C7 Hf2 Ta2 V3 (R-3m), Zr_Hf, 16.7% Zr by r²SCAN → density of states within about 0.4 eV of the Fermi energy 0.411 states/eV per atom